adsorbate-free W(110), surface W atom (bonded to H and 10 W; level with the adsorbate-free surface's top heavy atom; one of 4 alike) beside the adsorbed product of the step H2 → H* + H* (H2 dissociates at a bond to H), coverage 0.88 per nm² | r2SCAN on r2SCAN+rVV10 geometries (remark: the product may have lower forms) | Q_Bader of W (ground state) 0.07 e | Bader charge on core-ionised W, counting the hole's positive charge -0.50 e